- bare, distorted (100) surface of cubic TaN, In atom (in Cl2In; bonded to 2 Cl, and to Ta of the surface) of reacted InCl3 (split into Cl2In (on Ta) and Cl (on Ta)), coverage = 0.65/nm2: RPBE ΔSCF on r2SCAN+rVV10 geometries (remark: not checked against measurements; the thin slab distorts; the surface is metastable, as it has a lower form; the slab is probably too thin, so it may be 0.4 eV off; other products may be lower) core-level In 3d5/2 binding-energy shift (relative to In bonded to 3 Cl in gaseous InCl3, after adding the adsorbate-free surface's work function) -5.58 eV
- bare bixbyite In2O3(111), surface In atom (bonded to 5 O, and to F of the adsorbate; 0.8 Å below the adsorbate-free surface's top heavy atom; one of 2 alike) beside reacted HF (split into F (on In) and H (on O)), coverage 0.56 per nm²: PBEsol ΔSCF on r2SCAN+rVV10 geometries (remark: its lab check passed, but had no case like this; other products may be lower) core-level In 3d5/2 binding-energy shift (relative to the substrate's own line) 0.21 eV
- α-cristobalite SiO2(101) slab with single (Q3) silanols at a coverage of 4.9 nm⁻², In atom (bonded to 3 I, and to O of the surface) of intact adsorbed InI3, coverage = 0.61/nm2: PBEsol ΔSCF on r2SCAN+rVV10 geometries (remark: not checked against measurements) core-level In 3d5/2 binding-energy shift (relative to In bonded to 3 I in gaseous InI3) -1.07 eV
- hydroxylated wurtzite ZnO(0001), with 5.6 bridging OH per nm², In atom (in C2H6InO; bonded to O and C, and to 2 O of the surface) of the adsorbed product of the step O-InEt2* + H2O → O-InEt(OH)* + C2H6 (earlier: InEt3 binds at O-H and loses Et as C2H6), coverage 0.92 per nm²: HSE06 ΔSCF on r2SCAN+rVV10 geometries (remark: not checked against measurements; the slab has an unscreened polarization field; the product may have lower forms) core-level In 3d5/2 binding-energy shift (relative to In bonded to 3 C in gaseous InEt3) -2.34 eV
- OH-terminated MgO(111) with a bridging OH density of 13.1 nm⁻², In atom (bonded to 3 C, and to O of the surface) of intact adsorbed InMe3, coverage = 1.09/nm2: HSE06 ΔSCF on r2SCAN+rVV10 geometries (remark: not checked against measurements) core-level In 3d5/2 binding-energy shift (relative to In bonded to 3 C in gaseous InMe3) -3.26 eV
- clean In0.5Ga0.5As(110) surface, surface In atom (bonded to 2 As, and to 2 O of the adsorbate; 0.7 Å below the adsorbate-free surface's top heavy atom) beside intact adsorbed RuO4, coverage = 0.69/nm2: HSE06 ΔSCF on r2SCAN+rVV10 geometries (remark: its lab check passed, but had no case like this; the alloy is an ordered stand-in; a bond of the surface opens) core-level In 3d5/2 binding-energy shift (relative to the substrate's own line) 0.49 eV